Calculations on Mg2ZnSn (space group P4/mmm) with DFT-r2SCAN yield an E_f of -0.08 eV per atom.
Calculations on Ti4Ge3Si (space group P21/m) with DFT-r2SCAN yield an E_f of -0.66 eV per atom.